First-principles data

According to r²SCAN, an O atom (bonded to 1 In, 1 Ga and 1 Zn; 3.02 Å from the defect) at an O vacancy with one H 2.5 Å away (charge -1; as H on metal; the missing O was bonded to 2 In, 1 Ga and 1 Zn; the metals nearest to the vacant site are In at 1.8 Å, In at 1.9 Å, Ga at 2.3 Å, Zn at 2.5 Å and Zn at 3.7 Å) in a-InGaZnO (In:Ga:Zn = 1:3:2) (remark: not checked against measurements; a learned potential made the glass; metals trap two of the electrons, and in HSE06 such forms are almost never as stable as charge +1; without the cell's charged background, about 0.2 eV higher per unit of positive charge; with the core hole its sign may differ) has an initial-state O 1s binding-energy shift (relative to its element's mean in the defect-free film) of -0.32 eV and an initial-state O 1s binding-energy shift (relative to the same atom without the defect) of -0.13 eV.